Computed values

Q: What does DFT-PBEsol give for RuY2F2 (space group I4/mmm, #139)?
A: The B0 is 119 GPa.

Task: estimate the r2SCAN+rVV10 result for Ga2Au3Pd3 (space group P-62m, #189).
Answer: mean density of states in a window of roughly ±0.4 eV centred on EF 0.364 states/eV per atom